Calculations on an ultrathin sheet of SnSb2Te4 (+3% in-plane biaxial strain) with r2SCAN yield a conduction band minimum below the vacuum level of 4.7 eV. Calculations on a sheet of CdSn3O4 with PW91 (remark: doubtful) yield a conduction band minimum below the vacuum level of 2.8 eV. Calculations on an ultrathin sheet of PtPdS4 (-3% in-plane biaxial strain) with PBEsol yield a conduction band minimum below the vacuum level of 5.1 eV. Calculations on a sheet of GeSb2Te4 with PBE0@PBE (remark: doubtful) yield a conduction band minimum below the vacuum level of 3.9 eV.